| Formula | Space group | Method | Mean Bader basin volume V_Bader of Hf [Å³] | Mean Bader basin volume V_Bader of Fe [Å³] | Mean Bader basin volume V_Bader of Si [Å³] |
|---|---|---|---|---|---|
| HfFeSi | P-62m, #189 | DFT-r2SCAN | 13.2 | 13.6 | 17.5 |